[DFT (r2SCAN)] Li2AlGe in Fm-3m: ρ = 3.12 g/cm³, cohesion energy = 2.82 eV atom⁻¹, density of states at the Fermi level = 0.19 per eV per atom
[DFT (r2SCAN)] AlZn₂CdMn₄ in I4/mmm, #139: ρ = 6.65 g/cm³, energy above the convex hull of competing phases = 81 meV/atom, cohesion energy = 2.62 eV atom⁻¹, density of states at the Fermi level = 0.46 per eV per atom